C dangling bond (backed by three Si, a C adatom over a second-layer C) with added F near the interface of nitrided SiO2 on the polar faces of 4H-SiC, 0.4 Å into nitrided a-SiO2 from interface 1 (Si-face 4H-SiC(0001)/SiO2) / HSE (remark: one site in one model) / M_tot (spin) for charge state +1 1 μB / shortest interatomic distance from the F atom to a bonded neighbour, C, charge state +1 1.367 angstrom / IAO-based partial atomic charge on F at total charge +1 -0.27 e / highest Hirshfeld atomic spin density, on Si, q = +1 0.24 μB
a Ga vacancy with added 3 H near the interface of amorphous SiO2 on amorphous InGaZnO4, 2.6 Å into the amorphous InGaZnO4 from interface 1 / HSE (remark: one site in one model) / M_tot (spin) for charge state +2 0.00 μB